Au2GeTe3 (Imm2)
functional: DFT (PBEsol)
energy of formation: 0.01 eV per atom

Ba2AlBiO6 (Fm-3m)
functional: hybrid DFT (HSE06)
lowest optical phonon at the zone centre (negative if imaginary): 126.0 cm⁻¹

RbTaF6 (rubidium hexafluorotantalate(V)) (Fm-3m), +3% strain applied along the [111] axis
functional: DFT (r2SCAN)
lattice constant a: 9.444 Å
density: 3.003 g/cm³
mean distance to the nearest neighbour: 2.021 Å
shortest distance from F to its first shell of neighbours: 1.907 Å
longest distance from F to its first shell of neighbours: 1.907 Å
mean transverse strain: -1.435 %

VWRhPt (Pmmm), +3% shear, axes [100] and [001]
functional: DFT (r2SCAN)
lowest optical phonon at the zone centre (negative if imaginary): 103.6 cm⁻¹

V5WC3 (P3m1)
functional: MACE-MPA-0 (machine-learned potential)
remark: without LO-TO splitting
top optical phonon: 559 cm⁻¹

In4AlAsSb4 (R3m)
functional: PET-MAD-S 1.6+D3(BJ) (machine-learned potential)
bulk modulus: 48 GPa

HfNbSi2C4 (P3m1)
functional: DFT (r2SCAN)
lowest optical phonon at the zone centre (negative if imaginary): 59.74 cm⁻¹

Lu2Hf2O7 (lutetium hafnate) (C2/m)
functional: DFT (r2SCAN)
mean electron mass: 0.46 electron masses

Ti2ZrVGe2 (P-4m2), -1% isotropic strain within the (001) plane
functional: DFT (r2SCAN)
remark: without LO-TO splitting
top optical phonon: 336 cm⁻¹

Sn2PbGeSe8 (P2/m), +1.5% shear, axes [100] and [010]
functional: hybrid DFT (HSE06)
density of states within about 0.4 eV of the Fermi level: 0.401 states/eV per atom

OsGaTl (I4mm)
functional: MN12-SX
calculated band gap: 0.00 eV

TiPdGe (P-62m), +3.6% isotropic strain within the (0001) plane
functional: rev-vdW-DF2
lowest optical phonon at the zone centre (negative if imaginary): 56.00 cm⁻¹

Hf3Ta5V4 (I4mm)
functional: DFT (PBEsol)
volume: 17.1 Å³ per atom

BeZn3S4 (P-43m), [001] axis strained by +1.6%, remaining dimensions unchanged
functional: DFT (r2SCAN)
calculated band gap: 3.29 eV

SnGe5Si2 (I-4)
functional: PET-OMAD-S (machine-learned potential)
energy of formation: 0.03 eV per atom

HfTiSe2Te2 (P3m1), +2% biaxial strain in the (0001) plane
functional: optB88-vdW
volume: 27.9 Å³ per atom

LaPt3 (Pm-3m), lattice parameters set to LaSn3 values
functional: SG4
remark: doubtful
mean Fermi velocity: 3.167 10⁵ m/s

Na3PS4 (sodium tetrathiophosphate) (Pmn21)
functional: DFT (r2SCAN)
highest zone-centre vibration of the computed cell: 560.2 cm⁻¹

GeSb4STe6 (P-3m1)
functional: rVV10
remark: without LO-TO splitting
top optical phonon: 197 cm⁻¹

Al2GaB2P5 (Cm)
functional: DSH
calculated smallest direct gap: 1.223 eV

Sn2Si3 (Imm2)
functional: DFT (PBEsol)
volume: 25.3 Å³ per atom

Ca3NbO4 (P2/c)
functional: TM
remark: doubtful: it includes the strain energy of another functional's geometry
energy of formation: -2.64 eV per atom

hexagonal FeGe (P6/mmm), -3.6% uniaxial strain along [1-100]
functional: hybrid DFT (HSE06)
net moment: 1.32 μB per atom
lab value: unstrained FeGe (B20, P213): saturation moment per atom = 0.5 μB (bulk, field-saturated helimagnet)

InGaY4P6 (Cm)
functional: evGW@r2SCAN
calculated band gap: 0.62 eV